deposition of ruthenium on Ru(0001) by thermal ALD cycles of RuCl4/AlH3(N(CH3)3), doses: 10 Pa for 2 s then 100 Pa for 10 s, with 5 s purges; a mean-field microkinetic model on rev-vdW-DF2 (worse than guessing on published processes) (remark: this model missed its lab check; saturation is unsure, as dense layers rebuild the surface; by-products leave only because the model's crowding weakens their binding; unlimited, CVD-like growth from an endless supply of gas, off the film's composition, with solid C favoured; the co-reactant alone keeps depositing its own metal; the outcome rests on a by-product's vapour pressure, which is very unsure); net Ru growth per cycle (400 °C) 20 atoms/nm²